Calculated properties

Within mBEEF, a neutral Pd-on-Ga antisite in Y2PdGa [Fm-3m] (32-atom cell) is found to have a density of states within about 0.4 eV of the Fermi energy of 0.557 states/eV per atom.

I<sub>2</sub>OTa [C2/m] was studied in r²SCAN+D3(BJ), where its calculated direct band gap equals 1.254 eV.